- interstitial-type O defect near the boundary of non-crystalline SiO2 on non-crystalline InGaZnO4, 1.8 Å from interface 1 in a-SiO2, bonded to 2 Si for q = +2 and to 2 Si for q = -2: TASK (remark: one site in one model; the same calculation in HSE06 missed its lab check) transition level above valence band of amorphous InGaZnO4 (0/-2) 1.20 eV